When MgAuAl (Pnma) is calculated with DFT-r2SCAN, the compression modulus is 94 GPa.
We ran DFT-r2SCAN on CrTiTaO6 (Cm) and found that its compression modulus is 216 GPa.